DFT results

1. B1 AgCl(001) slab, film thickness 16.6 Å: r²SCAN mean nearest-neighbor separation 2.750 angstrom, slab thickness between the outermost nuclei 14.02 angstrom, shortest interatomic distance d$_{min}$ 2.713 angstrom
2. Ge3 N8 Si3 (space group R$\bar{3}$m), point defect In$_{Ge}$ (6-fold site), 1 of 6 replaced: GGA-PBEsol theoretical largest energy gap near the Fermi level 2.009 eV, theoretical ε(lowest unoccupied) − ε(highest occupied) 0.000 eV
3. Ge1 O4 Si1 (space group Pc): GGA-PBEsol V/N 15.0 Å3/atom
4. Al4 Cu1 Pt1 (space group R$\bar{3}$m), neutral point defect V$_{Al}$ (4-fold site), relative to the pure elements, supercell of 24 atoms: AM05 (remark: doubtful: it includes the strain energy of another functional's geometry) formation enthalpy 2.18 eV